Simulation summary

## wurtzite GaN, phosphorus-phosphorus pair ($\mathrm{P_{N}}$–$\mathrm{P_{N}}$), charge +1, spin 1/2, about Cs symmetry, nucleus: Ga with 2 N at 1.87 Å and 2 P at 2.23 Å, 2.23 Å from the atom with the most spin
r²SCAN on HSE06 geometries results
remark: this charge is never the stable one; the isotropic part lacks core polarization; in a test radical the isotropic part was over 25% off the all-electron value
Fermi contact term for ⁶⁹Ga: -46.5 MHz
anisotropic part (A∥ − a$_{iso}$)/2 of the ⁶⁹Ga hyperfine interaction: 24.1 MHz

## beta-Ga$_{2}$O$_{3}$ in C2/m, beryllium-lithium pair ($\mathrm{Be_{Ga}}$–$\mathrm{Li_{i}}$), charge +1, spin 1/2, on the Ga site with 4 O at a mean 1.84 Å, about Cs symmetry, nucleus: Ga with 6 O at 1.91 to 2.08 Å, 2.08 Å from the atom with the most spin, mean of 2 alike
DD-PBE0 on HSE06 geometries results
remark: the isotropic part lacks core polarization
Fermi contact term for ⁶⁹Ga: -52.3 MHz
anisotropic part (A∥ − a$_{iso}$)/2 of the ⁶⁹Ga hyperfine interaction: 0.47 MHz